HfCuAl [P4/nmm], on the lattice of HfCuSn / r²SCAN / DOS near E_F (about ±0.2 eV) 0.655 states/eV per atom / direction-averaged ω_p 4.162 eV / unscreened plasma energy in the basal plane 4.655 eV / bare c-axis plasma frequency ω_p,c 2.939 eV / direction-averaged ρλ 14.14 10⁻¹⁶ Ω m² / basal-plane resistivity scaling figure of merit (ρ_0λ) 11.38 10⁻¹⁶ Ω m²
Cd₂Sc [P6/mmm, No. 191] / r²SCAN / DOS near E_F (about ±0.2 eV) 0.755 states/eV per atom / Fermi velocity averaged over the Fermi surface 4.882 10⁵ m/s / direction-averaged ω_p 5.359 eV / unscreened plasma energy in the basal plane 4.519 eV / bare c-axis plasma frequency ω_p,c 6.731 eV / direction-averaged ρλ 10.43 10⁻¹⁶ Ω m²
CaIn2Si2 [P-3m1] / optB88-vdW / DOS near E_F (about ±0.2 eV) 0.144 states/eV per atom
ordered WSi₀.₅Ge₁.₅ [Amm2, No. 38] / r²SCAN / DOS near E_F (about ±0.2 eV) 0.161 states/eV per atom / direction-averaged ω_p 2.551 eV / direction-averaged ρλ 53.13 10⁻¹⁶ Ω m²
Al₂Cu₂Ru [Cm, No. 8] / PBEsol / DOS near E_F (about ±0.2 eV) 0.320 states/eV per atom / Hill shear modulus 69.94 GPa / Young's modulus (Voigt–Reuss–Hill average) 183.9 GPa / direction-averaged ω_p 3.320 eV / direction-averaged ρλ 19.85 10⁻¹⁶ Ω m² / ν (Hill average) 0.315
ZrHfZn [I4mm] / LDA / DOS near E_F (about ±0.2 eV) 0.978 states/eV per atom / Fermi velocity averaged over the Fermi surface 3.416 10⁵ m/s / Hill shear modulus 40.78 GPa / Young's modulus (Voigt–Reuss–Hill average) 109.9 GPa / stiffness matrix element C11 165.8 GPa / stiffness matrix element C12 81.16 GPa
NTiW [P2/m, No. 10] / PBEsol / DOS near E_F (about ±0.2 eV) 0.612 states/eV per atom / direction-averaged ω_p 4.032 eV / direction-averaged ρλ 11.50 10⁻¹⁶ Ω m²
anti-CdI2-type Ti2O [P-3m1], +2% uniaxial strain along [1-100] / LDA / DOS near E_F (about ±0.2 eV) 0.360 states/eV per atom / Fermi velocity averaged over the Fermi surface 3.722 10⁵ m/s / strain energy per atom 3.891 meV per atom / uniaxial stress (tension positive) 5.419 GPa
SnCd3STe3 [Pm] / r²SCAN / DOS near E_F (about ±0.2 eV) 0.158 states/eV per atom / Hill shear modulus 13.13 GPa / Young's modulus (Voigt–Reuss–Hill average) 34.94 GPa / ν (Hill average) 0.331 / polycrystalline P-wave velocity 2.828 km s⁻¹ / transverse elastic wave velocity in the polycrystal 1.423 km s⁻¹
GaHfTiZn [I4̄m2, No. 119] / r2SCAN+SOC / DOS near E_F (about ±0.2 eV) 0.732 states/eV per atom / Fermi velocity averaged over the Fermi surface 3.441 10⁵ m/s
NPdSr₂Zn [P4/mmm, No. 123] / LDA / DOS near E_F (about ±0.2 eV) 0.341 states/eV per atom
CO₃Rb [R3̄c, No. 167], using the CsCO₃ cell parameters / r²SCAN (remark: doubtful: the average over energy may be far from the value at the Fermi level itself, and can even change the other way) / DOS near E_F (about ±0.2 eV) 1.117 states/eV per atom
Ba₂PdRh [R3m, No. 160], under uniaxial strain of +0.75% in the [11̄00] direction / PBEsol / DOS near E_F (about ±0.2 eV) 0.691 states/eV per atom / Fermi velocity averaged over the Fermi surface 2.599 10⁵ m/s / strain energy per atom 0.306 meV per atom / uniaxial stress (tension positive) 0.347 GPa
L12 CdPt₃ / LDA (VWN)+SOC (remark: doubtful) / DOS near E_F (about ±0.2 eV) 0.914 states/eV per atom / Fermi velocity averaged over the Fermi surface 3.554 10⁵ m/s
AlMoNb₂ [P4/mmm, No. 123] / r2SCAN+SOC / DOS near E_F (about ±0.2 eV) 0.688 states/eV per atom / Fermi velocity averaged over the Fermi surface 3.411 10⁵ m/s
AsCuZn [P6₃mc, No. 186], ε_biax = +2.4% in the (112̄0) plane / LDA / DOS near E_F (about ±0.2 eV) 0.124 states/eV per atom / strain energy per atom 6.433 meV per atom / half-trace of the in-plane stress tensor (compression negative) 2.464 GPa
Z-phase CrNTa [P4/nmm, No. 129] / PBEsol / DOS near E_F (about ±0.2 eV) 0.354 states/eV per atom
InTi₂ [Cmcm, No. 63], ε_biax = -1.5% in the (001) plane / r2SCAN+SOC / DOS near E_F (about ±0.2 eV) 0.812 states/eV per atom / strain energy per atom 6.735 meV per atom / half-trace of the in-plane stress tensor (compression negative) -4.144 GPa
ordered Sn₀.₂₅Ge₀.₇₅ [R3m, No. 160], ε_biax = +0.5% in the (0001) plane / PBEsol / DOS near E_F (about ±0.2 eV) 0.071 states/eV per atom / strain energy per atom 0.527 meV per atom / half-trace of the in-plane stress tensor (compression negative) 0.645 GPa
BaPdSnSi2 [I4mm], +4.5% shear strain between [001] and [110] / WC+SOC / DOS near E_F (about ±0.2 eV) 0.361 states/eV per atom
STi [P6̄m2, No. 187], [11̄00]–[0001] shear strain: +0.75% / r2SCAN-L / DOS near E_F (about ±0.2 eV) 0.180 states/eV per atom / Fermi velocity averaged over the Fermi surface 2.227 10⁵ m/s / strain energy per atom 0.353 meV per atom / shearing stress (τ) 1.035 GPa
Al₄Pt₂Ru [R3̄m, No. 166], under uniaxial strain of +2% in the [0001] direction / HSE06 / DOS near E_F (about ±0.2 eV) 0.203 states/eV per atom / strain energy per atom 4.607 meV per atom / uniaxial stress (tension positive) 4.724 GPa
hcp Ru [P6₃/mmc, No. 194], uniaxial [112̄0] strain of +3%, laterally clamped / r²SCAN / DOS near E_F (about ±0.2 eV) 0.806 states/eV per atom / Fermi velocity averaged over the Fermi surface 6.505 10⁵ m/s / strain energy per atom 21.07 meV per atom / uniaxial stress (tension positive) 15.91 GPa
AgCd [P4/nmm, No. 129] / r2SCAN+D4 / DOS near E_F (about ±0.2 eV) 0.250 states/eV per atom / Fermi velocity averaged over the Fermi surface 13.13 10⁵ m/s
CrGaMn₂ [Fm3̄m, No. 225] / PBEsol (remark: doubtful) / DOS near E_F (about ±0.2 eV) 0.788 states/eV per atom / Fermi velocity averaged over the Fermi surface 2.211 10⁵ m/s / spin polarization ratio near the Fermi energy -74.70 % / largest atomic spin magnetic moment 0.935 μB
CoSn2 [I4/mcm], +1.5% uniaxial strain along [110] / LDA+SOC / DOS near E_F (about ±0.2 eV) 0.511 states/eV per atom
NW₃ [P6₃22, No. 182] / WC / DOS near E_F (about ±0.2 eV) 0.535 states/eV per atom
SbSc₃ [Pm3̄n, No. 223] / r²SCAN / DOS near E_F (about ±0.2 eV) 1.112 states/eV per atom
LaPPd [I4₁md, No. 109] / optB88-vdW / DOS near E_F (about ±0.2 eV) 0.409 states/eV per atom
Al₂RhRu₂Ti [Cmmm, No. 65], under uniaxial strain of +2.4% in the [010] direction / r2SCAN+SOC / DOS near E_F (about ±0.2 eV) 0.356 states/eV per atom / strain energy per atom 6.941 meV per atom / uniaxial stress (tension positive) 6.826 GPa
Ir₅RhSi₄ [C2/m, No. 12] / HSE06 / DOS near E_F (about ±0.2 eV) 0.178 states/eV per atom
GeSc₃ [Pm3̄m, No. 221] / PBEsol / DOS near E_F (about ±0.2 eV) 1.693 states/eV per atom / Fermi velocity averaged over the Fermi surface 2.077 10⁵ m/s / direction-averaged ω_p 3.897 eV / direction-averaged ρλ 9.124 10⁻¹⁶ Ω m²